Simulation summary

a-InGaZnO<sub>4</sub> model prepared by cooling at 3 K/ps, In atom (bonded to 5 O at 2.11 to 2.18 Å), defect-free, quenched sample 3
functional: r²SCAN
remark: such values missed their lab check, which had only other elements; a learned potential made the glass
QCC C_Q for In-115: -125 MHz
quadrupolar asymmetry parameter η<sub>Q</sub>: 0.87